{"formula": "Pb6S3SeTe2", "sg": "C2/m", "case": "+5.4% shear strain between [010] and [100]", "xc": "PBEsol", "remark": "without LO-TO splitting", "highest zone-center phonon frequency [cm⁻¹]": 204}
{"formula": "SrTa2O6", "sg": "C2/m, monoclinic", "xc": "r²SCAN", "remark": "without LO-TO splitting", "highest zone-center phonon frequency [cm⁻¹]": 859}
{"formula": "MoGaO4", "sg": "Cmmm, orthorhombic", "xc": "r²SCAN", "remark": "without LO-TO splitting", "highest zone-center phonon frequency [cm⁻¹]": 835}
{"formula": "RuB", "sg": "P-6m2", "xc": "LDA", "remark": "without LO-TO splitting", "highest zone-center phonon frequency [cm⁻¹]": 573}